DFT results

Crystal & Symmetry & System & Theory & Remark & Result \\
\hline
BaCaTa2O6 & P4/mmm & neutral Ca vacancy, 40-atom cell, from the pure elements & DFT (PBEsol) & doubtful & ΔE$_{f}$ 0.67 eV \\
Hf3RhCu2Al3 & P31m & neutral Al-on-Cu antisite, 54-atom cell & r2SCAN meta-GGA & - & density of states within about 0.4 eV of the Fermi energy 0.521 states/eV per atom \\
HfZr$_{2}$MoC$_{4}$ (11-20) surface & R3m, rhombohedral & 8.1 Å thin film & DFT (PBEsol) & - & theoretical energy gap 0.00 eV \\
RuNi$_{6}$Cu & P4/mmm, tetragonal & neutral Ni$_{\mathrm{Ru}}$, supercell size: 32 atoms, reference: pure elements & r2SCAN meta-GGA & doubtful: it includes the strain energy of another functional's geometry & ΔE$_{f}$ -0.44 eV \\
InSbTe$_{2}$ & P4/mmm, tetragonal & Si$_{\mathrm{Sb}}$, 1 out of 8 & N12 & doubtful: it includes the strain energy of another functional's geometry & ΔE$_{sub}$ 1.03 eV \\
V$_{5}$Cr$_{4}$ (110) surface & I4/mmm, tetragonal & 18.4 Å thin film & DFT-LDA & - & density of states within about 0.2 eV of the Fermi energy 1.018 states/eV per atom \\
ordered In$_{0.2}$Al$_{0.8}$N (100) surface & I-4, tetragonal & 3.5 Å thin film & r2SCAN meta-GGA & - & surface energy σ 3.43 J m⁻² \\
Ta2W2C3Si & C2/m & (010) surface, 4.6 Å film & HSE12s & - & density of states within about 0.2 eV of the Fermi energy 0.306 states/eV per atom \\
WIrO4 & Cmmm & (010) surface, 10.0 Å film & r2SCAN meta-GGA & - & density of states within about 0.2 eV of the Fermi energy 0.358 states/eV per atom \\
MgBeSe$_{2}$ & Cm, monoclinic & - & r²SCANh & - & theoretical largest eigenvalue gap in the neighborhood of the Fermi level 3.900 eV; theoretical occupied-unoccupied gap 3.900 eV \\
ZrSn$_{3}$S$_{7}$Te & P3m1, trigonal & neutral Vac$_{\mathrm{S}}$ (site 3 of 7), supercell size: 36 atoms, reference: pure elements & HSE06+D3(BJ) & doubtful: it includes the strain energy of another functional's geometry & ΔE$_{f}$ 1.93 eV \\
TaPt & Pmma, orthorhombic & neutral Vac$_{\mathrm{Ta}}$ (site 2 of 2), supercell size: 24 atoms, chemical potential limit: Ta-rich & DFT (PBEsol) & - & ΔE$_{f}$ 2.59 eV \\
chromium sulfide chloride & P3m1, trigonal & 2D slab, 3 layers thick & HSE06 hybrid DFT & - & theoretical energy gap 1.65 eV \\
Mg$_{2}$Eu & P6$_{3}$/mmc, hexagonal & - & HSE06 hybrid DFT & - & theoretical energy gap 0.00 eV \\
Nb$_{3}$S$_{4}$ & P6$_{3}$/m, hexagonal & Ti$_{\mathrm{Nb}}$, 1 out of 12 & DFT (PBEsol) & - & ΔE$_{sub}$ -0.69 eV \\
La$_{4}$GeTe$_{3}$ & Cmmm, orthorhombic & As$_{\mathrm{Ge}}$, 1 out of 4 & HSE06 hybrid DFT & - & density of states within about 0.4 eV of the Fermi energy 0.380 states/eV per atom \\
BaPbF6 & R-3 & - & DFT (PBEsol) & - & compression modulus 38 GPa \\
Sc$_{2}$SiS (11-20) surface & R-3m, rhombohedral & 5.5 Å thin film & DFT (PBEsol) & - & surface energy σ 1.58 J m⁻² \\
Sc$_{4}$ZrRu$_{5}$ (110) surface & P4/mmm, tetragonal & 9.0 Å thin film & r2SCAN meta-GGA & - & average nearest-neighbor distance 2.704 Å; slab thickness between the outermost nuclei 6.806 Å; minimum interatomic distance 2.672 Å \\
MnFe7Pt3Ni3 & P4mm & - & HSE06 hybrid DFT & - & enthalpy of formation -0.28 eV/atom \\
W$_{2}$Mo & I4/mmm, tetragonal & - & r2SCAN meta-GGA & - & density of states within about 0.2 eV of the Fermi energy 0.454 states/eV per atom; Fermi velocity averaged over the Fermi surface 7.584 10⁵ m/s \\
CrPd5P & P4/mmm & neutral P vacancy, 28-atom cell & HISS & - & density of states within about 0.4 eV of the Fermi energy 0.272 states/eV per atom; spin polarization ratio near the Fermi energy 0.32 %; net spin magnetic moment per cell 14.85 μB; max. atomic spin moment m$_{s}$ 3.650 μB \\
Hf$_{2}$Ti$_{2}$CN$_{3}$ & P4/mmm, tetragonal & B$_{\mathrm{C}}$, 1 out of 4 & r2SCAN meta-GGA & - & lattice constant a 4.417 Å; c 4.452 Å; average distance from the dopant site to its 6 nearest neighbors 2.228 Å; change in average atomic volume 0.601 % \\
ordered Sn$_{0.5}$Ge$_{3.5}$C (100) surface & I-4m2, tetragonal & 7.4 Å thin film & HISS & - & E$_{vac}$ − E$_{F}$ 4.73 eV \\
Y3Sb2Te & P-3m1 & (10-10) surface, 11.2 Å film & BLYP & doubtful: it includes the strain energy of another functional's geometry & surface energy σ 1.14 J m⁻² \\
Rb$_{2}$MgMnF$_{6}$ & Fm-3m, cubic & Au$_{\mathrm{Mg}}$, 1 out of 4 & r²SCAN+rVV10 & - & net spin magnetic moment per cell 19 μB; max. atomic spin moment m$_{s}$ 4.456 μB \\
ScCu$_{2}$O$_{4}$ & C2/c, monoclinic & La$_{\mathrm{Sc}}$, 1 out of 4 & r2SCAN meta-GGA & - & net spin magnetic moment per cell 3.999 μB \\
Co$_{3}$NiSi$_{2}$ & Pmn2$_{1}$, orthorhombic & neutral Vac$_{\mathrm{Si}}$ (next to 8 Co and 2 Ni), 24-atom host supercell & HSE06 hybrid DFT & - & density of states within about 0.4 eV of the Fermi energy 0.246 states/eV per atom; spin polarization ratio near the Fermi energy -0.44 %; net spin magnetic moment per cell 16.27 μB; max. atomic spin moment m$_{s}$ 1.813 μB \\
pyrite-type lead dioxide & - & Rh$_{\mathrm{Pb}}$, 1 out of 8 & HSE06 hybrid DFT & doubtful: the moment doesn't fit the electron count, so bands are partly filled on this k-mesh & theoretical occupied-unoccupied gap 0.000 eV; net spin magnetic moment per cell 1.25 μB; max. atomic spin moment m$_{s}$ 0.826 μB \\
Sr$_{3}$Pd$_{2}$Ge$_{4}$ & - & film, in (110) orientation,, ~8 Å thick, indexed on the ordered crystal's axes & optB88-vdW & - & theoretical energy gap 0.00 eV \\
CrFe4Al6 & Immm & - & mBEEF & - & magnetic moment per atom 0.65 Bohr magnetons per atom \\
IrNi (001) surface & I4$_{1}$/amd, tetragonal & 7.5 Å thin film & r²SCAN+rVV10 & doubtful: it includes the strain energy of another functional's geometry & surface energy σ 3.51 J m⁻² \\